diffusive transport of sulfur along the Rh(111)/TiN(111) coincidence interface (TiN terminated by Ti), 16:13 heterointerface supercell, azimuthal angle 13.9°, misfit strain of -0.4% and -0.4% accommodated in TiN; r2SCAN (remark: this method missed its lab check; an idealized interface); energy of substitutional S relative to the lowest-energy S configuration there: 0.00 eV; energy of the S_Rh–V_Rh pair relative to the most stable S state there: 0.55 eV; energy of the S interstitial/interstitialcy relative to the lowest-energy S configuration there: 1.05 eV
S diffusion along the [1$\bar{1}$00] symmetric tilt boundary with a (11$\bar{2}$4) boundary plane in hcp Ru; r2SCAN (remark: this method missed its lab check); energy of substitutional S relative to the lowest-energy S configuration there: 0.05 eV; energy of the S_Ru–V_Ru pair relative to the most stable S state there: 1.15 eV; energy of the S interstitial/interstitialcy relative to the lowest-energy S configuration there: 0.00 eV